{"compound": "(SeCl3)(AsF6)", "space_group": "P21/c", "method": "r2SCAN+rVV10", "electrons per atom (filled shells, Cl 3p)": 5.0, "band centre from the valence band top (filled shells, Cl 3p) [eV]": -1.21, "electrons per atom (filled shells, F 2p)": 5.6, "band centre from the valence band top (filled shells, F 2p) [eV]": -2.40}
{"compound": "Co1 In1 Y2", "space_group": "P4/mmm, no. 123", "method": "r²SCAN", "electrons per atom (filled shells, Y 4d)": 2.2, "band centre from the Fermi level (filled shells, Y 4d) [eV]": -1.81, "electrons per atom (filled shells, Co 3d)": 7.7, "band centre from the Fermi level (filled shells, Co 3d) [eV]": -2.06, "electrons per atom (filled shells, In 5s)": 1.2, "band centre from the Fermi level (filled shells, In 5s) [eV]": -5.74}
{"compound": "Ba1 F1 H1 O1", "space_group": "Pmn2_1, no. 31", "method": "r²SCAN", "electrons per atom (filled shells, F 2p)": 5.8, "band centre from the valence band top (filled shells, F 2p) [eV]": -2.30}
{"compound": "Cu1 La6 Se5", "space_group": "C2/m, no. 12", "method": "r2SCAN+rVV10", "electrons per atom (filled shells, Se 4p)": 4.4, "band centre from the Fermi level (filled shells, Se 4p) [eV]": -4.27}
{"compound": "B1 Ce3 O3 S3", "space_group": "P-1, no. 2", "method": "r²SCAN", "electrons per atom (filled shells, Ce 5d)": 1.3, "band centre from the valence band top (filled shells, Ce 5d) [eV]": -4.08, "electrons per atom (filled shells, Ce 4f)": 1.2, "band centre from the valence band top (filled shells, Ce 4f) [eV]": -0.46, "electrons per atom (filled shells, B 2p)": 1.0, "band centre from the valence band top (filled shells, B 2p) [eV]": -7.32}
{"compound": "Fr2CrCl5·4H2O", "space_group": "C2/c, no. 15", "method": "r2SCAN+U", "electrons per atom (filled shells, Cl 3p)": 5.7, "band centre from the valence band top (filled shells, Cl 3p) [eV]": -0.89}
{"compound": "Cs2SnSb2", "space_group": "Ibam", "method": "r2SCAN+rVV10", "electrons per atom (filled shells, Cs 5p)": 6.0, "band centre from the valence band top (filled shells, Cs 5p) [eV]": -9.46, "electrons per atom (filled shells, Sn 5s)": 1.4, "band centre from the valence band top (filled shells, Sn 5s) [eV]": -7.61, "electrons per atom (filled shells, Sn 5p)": 2.5, "electrons per atom (filled shells, Sb 5s)": 1.7}
{"compound": "Bi5 Ti1 Y3", "space_group": "P6_3/mcm, no. 193", "method": "r2SCAN+rVV10", "electrons per atom (filled shells, Y 4d)": 2.1, "electrons per atom (filled shells, Ti 3d)": 2.9, "band centre from the Fermi level (filled shells, Ti 3d) [eV]": -1.77, "electrons per atom (filled shells, Bi 6s)": 1.7, "band centre from the Fermi level (filled shells, Bi 6s) [eV]": -11.18, "electrons per atom (filled shells, Bi 6p)": 3.6}